{"compound": "Ag2W3", "space_group": "Fmmm", "system": "+1.2% biaxial strain in the (100) plane", "method": "PBEsol", "density of states within about 0.2 eV of the Fermi energy [states/eV per atom]": 0.547, "strain energy per atom [meV atom⁻¹]": 3.141, "mean in-plane stress (negative in compression) [GPa]": 2.843}